* WC-type VN (P-6m2), +3% axial strain in the [1-100] direction: DFT (PBEsol) lowest optical phonon at the zone centre (negative if imaginary) 562.3 cm⁻¹
* CuPt-ordered GaP0.5As0.5: SevenNet-l3i5 (machine-learned potential) lowest optical phonon at the zone centre (negative if imaginary) 74.06 cm⁻¹